{"formula": "4H-SiC", "sg": "P63mc", "case": "pair made of a B atom occupying a C lattice site and a Be atom occupying a Si lattice site, 4H polytype, charge 0, spin 1/2, on the hexagonal site of Si and the quasi-cubic site of C, about Cs symmetry, nucleus: C with 4 Si at 1.89 to 1.90 Å, 2.95 Å from the atom with the most spin, mean of 2 alike", "xc": "HSE", "remark": "this charge is never the stable one; probably depends on the cell's size", "¹³C Fermi contact term a [MHz]": 3.82, "¹³C anisotropic hyperfine parameter b (A∥ = a + 2b) [MHz]": 3.74, "Voronoi spin population of the atom [electrons]": 0.033, "PAW-sphere s spin population of the atom [electrons]": 0.001, "p-projected spin magnetization within the atom's PAW sphere [electrons]": 0.020}
{"formula": "C", "sg": "Fd-3m", "case": "S on C's site next to Si on C's site, charge -1, spin 1/2, about Cs symmetry, nucleus: C with 4 C at 1.51 to 1.55 Å, 5.3 Å from the atom with the most spin, mean of 2 alike", "xc": "PBEsol on HSE06 geometries", "¹³C Fermi contact term a [MHz]": 21.6, "¹³C anisotropic hyperfine parameter b (A∥ = a + 2b) [MHz]": 0.90, "Voronoi spin population of the atom [electrons]": 0.011}